Calculations on Al₄Ag₃ in R3 with DFT (r2SCAN) yield a DOS near E_F (about ±0.4 eV) of 0.314 states/eV per atom.
Calculations on a Pt-on-Au substitution (Pt_{Au}) in Au₃Ni₂Ti₃ in P6̄2m (1 in 9) with DFT (PBEsol) yield a DOS near E_F (about ±0.4 eV) of 0.890 states/eV per atom.
Calculations on NbTaTi₂C₃ in R3m with mBEEF yield a DOS near E_F (about ±0.4 eV) of 0.542 states/eV per atom.
Calculations on a Cd-on-In substitution (Cd_{In}) in In₂La₆C in Fm3̄m (1 in 8) with hybrid DFT (HSE06) (remark: doubtful: the cells may differ in a second way, such as a distortion that only some of them made, so their differences needn't come from the stated change) yield a DOS near E_F (about ±0.4 eV) of 0.765 states/eV per atom.
Calculations on a N-on-B substitution (N_{B}) in Pt₂SrB in P3₂12 (1 in 9) with DFT (PBEsol) yield a DOS near E_F (about ±0.4 eV) of 0.324 states/eV per atom.
Calculations on a Na-on-Y substitution (Na_{Y}) in AlB2-type yttrium diboride (1 in 8) with rev-vdW-DF2 yield a DOS near E_F (about ±0.4 eV) of 0.291 states/eV per atom.
Calculations on a Fe-on-Ni substitution (Fe_{Ni}) (next to 11 Ni and 1 Ta) in Ni₈Ta in I4/mmm (1 in 24) with DFT (PBEsol) yield a DOS near E_F (about ±0.4 eV) of 1.137 states/eV per atom, a spin polarization ratio near the Fermi energy of -22.40 %, a total magnetization of the cell of 6.633 μB and a maximum local spin moment of 2.597 μB.
With DFT (PBEsol), we obtain for a neutral In vacancy (6-fold site) in In3Au3PdSn2 in P3m1 (36-atom cell) a DOS near E_F (about ±0.4 eV) of 0.377 states/eV per atom.
Calculations on a neutral Al vacancy defect (Vac_{Al}) in AlRh₃Ca₂ in R3̄m (24-atom cell) with DFT (r2SCAN) yield a DOS near E_F (about ±0.4 eV) of 0.637 states/eV per atom.
With hybrid DFT (HSE06), we obtain for a Li-on-Zn substitution (Li_{Zn}) in ZnSr₄ in I4/mmm (1 in 5) a DOS near E_F (about ±0.4 eV) of 0.932 states/eV per atom.
With DFT (r2SCAN), we obtain for a Zn-on-Al substitution (Zn_{Al}) (site 1 of 3) in AlAg in P3m1 (3.7% Zn) a DOS near E_F (about ±0.4 eV) of 0.278 states/eV per atom.
With DFT (r2SCAN), we obtain for MnInAl₂Zn₂S₈ in C2/m a DOS near E_F (about ±0.4 eV) of 0.103 states/eV per atom, a spin polarization ratio near the Fermi energy of 99.92 %, a maximum local spin moment of 3.880 μB and an excess enthalpy over a mechanical mixture of R3̄m Zn₂In₃MnS₈ and R3̄m Zn₂Al₃MnS₈ of 12.54 meV/atom.
With DFT (r2SCAN), we obtain for a Mo-on-Cr substitution (Mo_{Cr}) in MnCrV₂ in P4/mmm (1 in 8) a DOS near E_F (about ±0.4 eV) of 0.611 states/eV per atom.
With DFT (PBEsol), we obtain for a neutral Ru vacancy (next to 9 Al, 1 Ni and 4 Ru) in Ru2NiAgAl6 in Amm2 (30-atom cell) a DOS near E_F (about ±0.4 eV) of 0.279 states/eV per atom.
Calculations on a Sc-on-Ge substitution (Sc_{Ge}) in A15 niobium-germanium (6.25% Sc) with HSEsol yield a DOS near E_F (about ±0.4 eV) of 0.780 states/eV per atom.
With r2SCAN-L, we obtain for a Mg-on-Na substitution (Mg_{Na}) in InNaGe in F4̄3m (1 in 8) a DOS near E_F (about ±0.4 eV) of 0.158 states/eV per atom.